Computed values

At the r²SCAN level, Cu2BeSiTe4 in I-4, #82 shows a formation enthalpy of -0.21 eV per atom.